{"formula": "K3Ca2BiO6", "sg": "C2/m", "xc": "DFT-HSE06", "calculated energy gap [eV]": 3.34}
{"formula": "ZnInGeAs3", "sg": "Cm", "xc": "DFT-HSE06", "calculated energy gap [eV]": 0.31}
{"formula": "C9H12O4", "sg": "P-1", "xc": "DFT-HSE06", "calculated energy gap [eV]": 4.67}
{"formula": "Ca3BiMn4O12", "sg": "Pm", "xc": "DFT-HSE06", "calculated energy gap [eV]": 0.00}
{"formula": "BaCu2In", "sg": "R-3m", "xc": "DFT-r2SCAN", "calculated energy gap [eV]": 0.00}
{"formula": "Cs8O3Cl2", "sg": "C2/m", "xc": "r2SCAN+rVV10", "calculated energy gap [eV]": 1.36}
{"formula": "SnTa2O6", "sg": "C2/c", "xc": "GW (G0W0 from r2SCAN)", "calculated energy gap [eV]": 3.76}
{"formula": "iodine pentoxide", "sg": "P2_1/c", "xc": "DFT-HSE06", "calculated energy gap [eV]": 4.03}
{"formula": "Na2LiUSe4", "sg": "Fmmm", "xc": "DFT-HSE06", "calculated energy gap [eV]": 1.66}
{"formula": "Sr2SbH", "sg": "P4/nmm", "xc": "DFT-HSE06", "calculated energy gap [eV]": 1.45}
{"formula": "(O2)BiF6", "sg": "P-1", "xc": "r2SCAN+rVV10", "calculated energy gap [eV]": 1.26}
{"formula": "YbSb2S4", "sg": "Pnma", "xc": "DFT-HSE06", "calculated energy gap [eV]": 0.00}
{"formula": "K3Cm(PO4)2", "sg": "P21/m", "xc": "DFT-HSE06", "calculated energy gap [eV]": 6.70}
{"formula": "C5H6N2O2S", "sg": "P-1", "xc": "DFT-HSE06", "calculated energy gap [eV]": 3.60}
{"formula": "Li2HgSI2", "sg": "Cmc2_1", "xc": "DFT-HSE06", "calculated energy gap [eV]": 4.03}
{"formula": "Ca2MgGa4Al3", "sg": "P-4m2", "xc": "DFT-r2SCAN", "calculated energy gap [eV]": 0.00}